First-principles data

an O vacancy near the interface of amorphous Al2O3 on monolayer WSe2, 2.1 Å into the amorphous Al2O3 from interface 2, at a site bonded to 3 Al; r2SCAN+rVV10 (remark: one site in one model; shallow levels aren't counted); stable charge across the gap of monolayer WSe2: 0.00 e